First-principles data

We ran DFT (r2SCAN) on molybdenum at the coincidence interface of iridium (111) with silicon-terminated 3C-SiC(111) (substituting on the most compressed Ir site, one solute atom per 0.77 nm², matched at 4:3 surface cells, rotated by 30°, SiC strained by 1.9% and 1.9%) (remark: not checked against measurements; an idealized interface, with no sites tried inside the SiC) and found that its segregation energy from a substitutional site in bulk Ir (negative if bound) is -0.04 eV.
When Sn at the coincidence interface of Ir(111) with O-terminated α-quartz SiO2(0001) (substituting on the most compressed Ir site, one solute atom per 0.83 nm², matched at 13:4 surface cells, rotated by 13.9°, SiO2 strained by -0.4% and -0.4%) is calculated with DFT (r2SCAN) (remark: not checked against measurements; an idealized interface, with no sites tried inside the SiO2; the partner has distorted), the segregation energy from a substitutional site in bulk Ir (negative if bound) is -1.36 eV.
We ran RPBE on Ag impurity at the Σ5 (310)[001] symmetric tilt grain boundary in face-centered cubic Ir (one solute atom per 0.94 nm²) (remark: the same calculation in r2SCAN missed its lab check) and found that its segregation energy from a substitutional site in bulk Ir (negative if bound) (most stable site) is -1.01 eV.
When P segregated to the coincidence interface between Ir(111) and TiN(001) (substituting on the most open Ir site, one solute atom per 1.02 nm², matched at 16:11 surface cells, rotated by 4.3°, TiN strained by 3.6% and 0.3%) is calculated with DFT (r2SCAN) (remark: not checked against measurements; an idealized interface, with no sites tried inside the TiN), the segregation energy from a substitutional site in bulk Ir (negative if bound) is -0.86 eV.
When W at the coincidence interface of Ir(111) with Al-terminated α-Al2O3(0001) (one solute atom per 0.77 nm², matched at 3:1 surface cells, rotated by 30°, Al2O3 strained by -1.1% and -1.1%) is calculated with DFT (r2SCAN) (remark: not checked against measurements; an idealized interface, with no sites tried inside the Al2O3; the cell's two interfaces act on each other across the thin layer), the segregation energy from a substitutional site in bulk Ir (negative if bound) (most stable site) is -0.40 eV.